First-principles data

CsPdBr₃(010) surface in C2/m, 10.7 Å film by HSE12+SOC (remark: doubtful: it includes the strain energy of another functional's geometry) -> E_surf 0.04 J m⁻²
Sr2Sb2Te in I4/mmm, (101) surface, 4.2 Å film by MS0 (remark: doubtful: it includes the strain energy of another functional's geometry) -> E_surf 0.38 J m⁻²